First-principles data

compound & symmetry & system & functional & computed E$_{gap}$ [eV] \\
\hline
Pb$_3$CdSe$_4$ & I4/mmm, No. 139 & at 4 gigapascals & GGA-PBEsol & 0.00 \\
ordered Cd$_{0.25}$Zn$_{0.75}$Se$_{0.125}$S$_{0.125}$Te$_{0.75}$ & Cm, No. 8 & - & GW (G0W0 from HSE06) & 2.05 \\
ordered Rb$_{0.5}$K$_{0.5}$NbO$_3$ & Amm2, No. 38 & - & rSCAN & 2.80 \\
HNiOCl & Cm, No. 8 & spin-parallel state & evGW@r2SCAN & 6.06 \\